At the PET-OMat-S (machine-learned potential) level, C1 Ge1 Pb1 Sn1 (P3m1) shows a cell volume per atom of 24.6 Å3/atom.

At the DFT-PBE level, Co4 Ge1 Si3 (R3) (remark: doubtful: it includes the strain energy of another functional's geometry) shows a ΔHf of -0.46 eV atom⁻¹.